First-principles data

Sn2CuCoAgNi3 [#6] by PET-OMat-S (machine-learned potential) => Ni3AgCu2Sn2–Ni3AgCo2Sn2 mixing energy (Pm endmembers as reference) 18.94 meV atom⁻¹